Simulation summary

r2SCAN+rVV10 gives the D0a TaNi3 (100) surface (no spin) a work function of 4.99 eV.